Compound; Space group; Functional; Result
BeMgSe2; I-42d; r2SCAN meta-GGA; "theoretical density 3.72 g cm⁻³; E_compound − E_competing phases 44 meV per atom; atomization energy per atom 3.80 eV per atom"
Pt6AsS11; P2/m; r2SCAN meta-GGA; "theoretical density 6.78 g cm⁻³; E_compound − E_competing phases 49 meV per atom; atomization energy per atom 4.27 eV per atom"
SnIn2Te2Se2; P-3m1; r2SCAN+rVV10; "theoretical density 5.39 g cm⁻³; E_compound − E_competing phases 56 meV per atom; atomization energy per atom 3.18 eV per atom"
GaMg4LiSi; P4/mmm; r2SCAN meta-GGA; "theoretical density 2.48 g cm⁻³; atomization energy per atom 2.46 eV per atom; DOS at the Fermi level 0.144 per eV per atom"
Al6Ba3Ge2O16; P1; r2SCAN meta-GGA; "theoretical density 3.85 g cm⁻³; atomization energy per atom 5.96 eV per atom"
RhSi2; Fm-3m; DFT (PBEsol); "theoretical density 5.90 g cm⁻³; E_compound − E_competing phases 46 meV per atom; DOS at the Fermi level 0.32 per eV per atom"
Nb8AuIn; Cmmm; r2SCAN meta-GGA; "theoretical density 9.58 g cm⁻³; E_compound − E_competing phases 72 meV per atom; atomization energy per atom 5.75 eV per atom; DOS at the Fermi level 1.04 per eV per atom"
BeBaSi; P4/nmm; rev-vdW-DF2; "theoretical density 4.26 g cm⁻³; E_compound − E_competing phases 109 meV per atom; DOS at the Fermi level 0.12 per eV per atom"
scandium monoselenide; P63/mmc; r2SCAN meta-GGA; "theoretical density 4.98 g cm⁻³; E_compound − E_competing phases 26 meV per atom; atomization energy per atom 5.09 eV per atom; DOS at the Fermi level 0.58 per eV per atom"
TaO(PO4); Imm2; r2SCAN meta-GGA; "theoretical density 5.89 g cm⁻³; atomization energy per atom 6.43 eV per atom"
ordered Hf0.5Ti0.5SiTe; P4mm; r2SCAN+D4; "theoretical density 6.95 g cm⁻³; E_compound − E_competing phases 41 meV per atom; DOS at the Fermi level 0.25 per eV per atom"
SnY2Te4; P4/mmm; r2SCAN+rVV10; "theoretical density 5.71 g cm⁻³; E_compound − E_competing phases 178 meV per atom; atomization energy per atom 4.27 eV per atom; DOS at the Fermi level 0.20 per eV per atom"